Simulation summary

* MeOH adsorbed on fluorinated α-Al2O3(0001), with 15.3 bridging F per nm², coverage 0.73 per nm², intact: RPA+rSE@PBEsol//r2SCAN+rVV10 (remark: not checked against measurements) binding energy to the surface (negative if bound) -0.22 eV
* SiH3CH3(ads) on the mixed Sc–Si termination of ScSi(010) (unit cell edges c < a < b): r2SCAN+rVV10//rev-vdW-DF2 (remark: the same calculation in rev-vdW-DF2 missed its lab check) ΔE_ads (negative for stable adsorption) -1.18 eV, reaction energy to form it from the gases CH4, SiH4 and H2 -0.92 eV
* H2S/Ni(100), clean surface, molecular adsorbate, areal density 1.04 nm⁻²: rev-vdW-DF2 (remark: the same calculation in r2SCAN+rVV10 missed its lab check; at best metastable, as a reacted form is lower in r2SCAN+rVV10) binding energy to the surface (negative if bound) -1.11 eV
* aluminum acetylacetonate species Al(acac)(CH3)2 on Ru(10-15), acac: acetylacetonate: r2SCAN+rVV10//rev-vdW-DF2 (remark: the same calculation in rev-vdW-DF2 missed its lab check; some starts fell apart, so it may be short-lived) ΔE_ads (negative for stable adsorption) -3.50 eV, formation energy relative to Al(s), CH4(g), H2O(g) and H2(g) 1.87 eV
* CF2 on the fluorinated anatase TiO2(101) surface, terminal F 5.2 nm⁻², bridging F 5.2 nm⁻², molecular adsorbate, areal density 0.86 nm⁻²: r2SCAN+rVV10 (remark: not checked against measurements; at best metastable, as a reacted form is lower in r2SCAN+rVV10) binding energy to the surface (negative if bound) -0.31 eV
* EtSH adsorbed on α-quartz SiO2(0001) with 9.7 geminal silanols per nm², molecular adsorbate, areal density 0.70 nm⁻²: CCSD(T)-corrected RPA+rSE//r2SCAN+rVV10 (remark: this method missed its lab check) binding energy to the surface (negative if bound) -0.34 eV
* Ti(OiPr)4 adsorbed on bare monoclinic ZrO2(-111), coverage 0.56 per nm², intact: r2SCAN+rVV10 in VASP (remark: not checked against measurements; at best metastable, as a reacted form is lower in r2SCAN+rVV10) binding energy to the surface (negative if bound) -3.76 eV
* RhF3 adsorbed on Si-terminated MnP-type RhSi(011) (axes b < a < c): rev-vdW-DF2 (remark: this method missed its lab check) ΔE_ads (negative for stable adsorption) -5.20 eV, E_f [reference phases: Rh(s), HF(g), H2(g)] -0.37 eV
* octamethylcyclotetrasiloxane adsorbed on bare Cu(111), coverage 0.67 per nm², intact: vdW-DF2 (remark: the same calculation in r2SCAN+rVV10 missed its lab check) binding energy to the surface (negative if bound) -0.66 eV
* GaEt3 adsorbed on hydroxylated wurtzite ZnO(0001), with 5.6 bridging OH per nm², molecular adsorbate, areal density 0.92 nm⁻²: r2SCAN+rVV10 (remark: not checked against measurements; the slab has an unscreened polarization field; at best metastable, as a reacted form is lower in r2SCAN+rVV10; a bond of the surface opens) binding energy to the surface (negative if bound) -1.90 eV
* Mo(C6H6)2 adsorbed on the Mo(110) surface: r2SCAN+rVV10//rev-vdW-DF2 (remark: the same calculation in rev-vdW-DF2 missed its lab check) ΔE_ads (negative for stable adsorption) -2.28 eV, E_f [reference phases: Mo(s), CH4(g), H2(g)] 13.74 eV
* trimethyl(pyrrolidino)silane adsorbed on 4H-SiC(0001), with one OH on each top Si atom, molecular adsorbate, areal density 1.02 nm⁻²: rev-vdW-DF2//r2SCAN+rVV10 (remark: not checked against measurements; an idealized termination) binding energy to the surface (negative if bound) -0.59 eV